compound; space group; system; functional; result
La2RhSe; R-3m; (11-20) facet, thickness t = 6.2 Å; AM05; work function 2.59 eV
MgSc2GeO6; R3; point defect Sb_Ge, 25% Sb-doped; r2SCAN+rVV10; "computed widest gap near the Fermi level 3.027 eV; computed gap between filled and empty levels 0.576 eV"